Calculated properties

DFT-HSE06 predicts that the boron-nitrogen pair (B_Al–N_i) in wurtzite aluminium nitride (charge +2, spin 1/2, about Cs symmetry, nucleus: N with 2 N at 1.40 to 1.41 Å and 1 B at 1.45 Å, part of the defect and with the most spin) has an isotropic part of the nitrogen-14 hyperfine tensor of 39.7 MHz, a dipolar hyperfine coupling T of ¹⁴N (A∥ = A_iso + 2T) of 35.0 MHz, a ¹⁴N quadrupole coupling constant e²qQ/h of 4.06 MHz, a quadrupole asymmetry parameter of 0.08, a Voronoi atomic spin population ρ of 0.558 electrons and an integrated s spin density inside the atomic PAW sphere of 0.022 electrons.
DD-PBE0 on HSE06 geometries gives Ti on B's site in BN (F-43m) (charge -1, spin 1, about Td symmetry, nucleus: N with 4 B at 1.53 to 1.57 Å, 4.0 Å from the atom with the most spin, mean of 12 alike) an isotropic part of the nitrogen-14 hyperfine tensor of 1.14 MHz, a dipolar hyperfine coupling T of ¹⁴N (A∥ = A_iso + 2T) of 0.12 MHz, a ¹⁴N quadrupole coupling constant e²qQ/h of -0.56 MHz and a Voronoi atomic spin population ρ of 0.003 electrons.